[r2SCAN] CuHfIr in Imma, (103) face: surface energy = 2.28 J/m2
[r2SCAN] Nb2Mo3Ga3 in P63/mcm, (10-12) surface: surface energy = 1.50 J/m2